First-principles data

We ran LAK ΔSCF on r²SCAN geometries on an In atom (with a share of the trapped electrons; neighbours O at 2.13, 2.24 and 2.24 Å; nearest metal In at 2.82 Å; 2.6 Å from the defect) at interstitial H (charge -1; as a hydroxyl; nearest metals Ga at 2.4 Å, Ga at 2.5 Å, In at 2.6 Å, Ga at 2.7 Å and In at 2.9 Å) in amorphous In-Ga-Zn-O (In:Ga:Zn = 1:4:1) (remark: not checked against measurements; a learned potential made the glass; metals trap two of the electrons, and in HSE06 such forms are almost never as stable as charge +1; includes a lasting rearrangement of the glass; without the cell's charged background, about 0.2 eV higher per unit of positive charge) and found that its EB(In 3d) − ⟨EB(In 3d, defect-free film)⟩ is -0.06 eV.
We ran LAK ΔSCF on r²SCAN geometries on an In atom (with a share of the trapped electrons; neighbours O at 2.12, 2.17, 2.33, 2.38 and 2.53 Å; nearest metal Zn at 2.70 Å; 2.52 Å from the defect) at interstitial H (charge -1; as a hydroxyl; nearest metals Ga at 2.3 Å, Ga at 2.4 Å, Ga at 2.5 Å, In at 2.5 Å and In at 2.8 Å) in amorphous In-Ga-Zn-O (In:Ga:Zn = 2:3:1) (remark: not checked against measurements; a learned potential made the glass; it may ionize in a larger cell; metals trap two of the electrons, and in HSE06 such forms are almost never as stable as charge +1; without the cell's charged background, about 0.2 eV higher per unit of positive charge) and found that its EB(In 3d) − ⟨EB(In 3d, defect-free film)⟩ is -1.18 eV.